| Compound | Space group | System | Theory | N-O bond distance at the defect site [Å] |
|---|---|---|---|---|
| ordered Hf0.5Zr0.5O2 | Pc | N-on-O substitution (NO), C1-symmetry defect of charge +1 at a 3-fold coordinated oxygen site, polar orthorhombic structure with alternating (001) layers of hafnium and zirconium | PBEsol at r2SCAN's lattice | 1.517 |